Crystal  System  Functional  Remark  Disproportionation energy U_eff for 2 D^q → D^(q+1) + D^(q−1), q = +1 [eV]  Disproportionation energy U_eff for 2 D^q → D^(q+1) + D^(q−1), q = 0 [eV]
Si-site vacancy in the interface region of SiO₂ on a 4H-SiC(1-100) substrate  1.0 Å into the 4H-SiC from interface 1, at a site bonded to 3 C + 1 O  r2SCAN  one site in one model; the defect moves or rebonds away from this site; includes a wider rearrangement of the stack; the same calculation in HSE06 missed its lab check  0.48  0.66